Simulation summary

Crystal; Space group; Case; Functional; Remark; Result
hexagonal ZrCo3Si2; No. 191; tin-for-silicon substitution (SnSi), 1 of 12 replaced; GGA-PBEsol; -; DOS within ~0.4 eV of E_F 0.700 states/eV per atom
La5Ru2Au; Fmmm; neutral Au-on-Ru antisite, 32-atom cell, from the pure elements; GGA-PBEsol; -; defect formation energy -0.67 eV
cubic Ba2IrCuO6; No. 225; cobalt-for-copper substitution (CoCu), 1 of 4 replaced; HSE; doubtful; "total spin magnetic moment of the cell 6 Bohr magnetons; highest spin moment of any atom 2.769 Bohr magnetons"
tetragonal K2MnCl4Br2(101) slab; No. 139; 11.3 Å thick film; r²SCAN; -; E_surf 0.09 J/m^2